Computed values

Al2Fe3W (space group Cmmm, No. 65) was studied in DFT-r2SCAN, where its formation energy equals -0.09 eV/atom. SiTi2 (space group P-62m, No. 189) was studied in DFT-r2SCAN, where its density equals 4.38 g/cm³, its energy above competing phases equals 1 meV/atom, its cohesive energy equals 5.39 eV/atom and its states at Fermi level equals 0.47 per eV per atom. The (001) surface of CuPdY (space group Cmcm, No. 63) was studied in DFT-r2SCAN, where its work function equals 3.82 eV. Within DFT-r2SCAN, LaNi5Si2 (space group Immm, No. 71) is found to have a density of 7.32 g/cm³, an energy above competing phases of 59 meV/atom, a cohesive energy of 5.08 eV/atom and a states at Fermi level of 0.51 per eV per atom. Within r2SCAN+rVV10, Co2Nb4S13 (space group C2/m, No. 12) is found to have a magnetic moment of 0.00 μB/atom. Within DFT-r2SCAN, the (111) surface of Cu2HfRh (space group I4/mmm, No. 139) is found to have a work function of 4.32 eV. Within DFT-r2SCAN, the (60-1) surface of Mo4V3W4 (space group C2/m, No. 12) is found to have a surface energy of 3.37 J/m2. Within DFT-r2SCAN, Al20O48WY11 (space group F222, No. 22) is found to have a density of 4.78 g/cm³, an energy above competing phases of 42 meV/atom and a cohesive energy of 6.74 eV/atom.